Calculated properties

We ran HSE06 at r2SCAN's lattice on the Be_Al defect in wurtzite AlN (P63mc) (q = 0, C3v) and found that its mean distance from Be to 3 N neighbours (for the defect's Be) is 1.720 Å.